gas-phase dissociative ionization e⁻ + GeH2Me2 → GeH2Me + CH3⁺ + 2 e⁻ by r²SCAN-D4//ωB97X-D3(BJ) (remark: not checked against measurements) -> thermochemical threshold at 0 K 13.26 eV